| Formula | Space group | Method | Interband contribution to ε2 at 3 eV | Interband contribution to ε2 at 5 eV |
|---|---|---|---|---|
| Fe₄GaY | F-43m, #216 | DFT-r2SCAN | 13 | 10 |
| Ag2Zn3Al3 | C2/m | DFT-r2SCAN | 13 | 2.3 |